CsCl-type PdIn was studied in r2SCAN, where its cohesive energy equals 3.81 eV per atom.
orthorhombic strontium thiogallate [#70] was studied in r2SCAN, where its cohesive energy equals 4.13 eV per atom.
Within r2SCAN, cubic Li2Pt3B [#212] is found to have a cohesive energy of 4.99 eV per atom.
hexagonal rhenium diboride (single point on the r2SCAN geometry) was studied in RPA, where its cohesive energy equals 6.78 eV per atom.
Experiment gives Ru (P63/mmc) a cohesive energy of 640 kJ/mol (standard atomization enthalpy). Within r2SCAN, hcp ruthenium is found to have a cohesive energy of 6.29 eV per atom.
half-Heusler titanium nickel tin [#216] (single point on the r2SCAN geometry) was studied in RPA, where its cohesive energy equals 4.64 eV per atom.
Within r2SCAN+rVV10, A15 Nb3Au is found to have a cohesive energy of 6.16 eV per atom.
Within r2SCAN, huntite-type gadolinium iron borate is found to have a cohesive energy of 6.24 eV per atom.
Ba6Ge25 clathrate was studied in r2SCAN+rVV10, where its cohesive energy equals 4.05 eV per atom.
As measured, OsO2 (P42/mnm) has a cohesive energy of 5.47 eV per atom (heats of formation). Within RPA, rutile-type osmium dioxide (single point on the r2SCAN geometry) is found to have a cohesive energy of 5.47 eV per atom.
orthorhombic iron oxychloride [#59] was studied in r2SCAN, where its cohesive energy equals 4.35 eV per atom.
Within r2SCAN, pyrope (Mg3Al2Si3O12) is found to have a cohesive energy of 6.12 eV per atom.
Within r2SCAN, orthorhombic Sr2Co2O5 [#46] is found to have a cohesive energy of 5.11 eV per atom.
Within r2SCAN+rVV10, orthorhombic thorium sesquisulfide [#62] is found to have a cohesive energy of 6.64 eV per atom.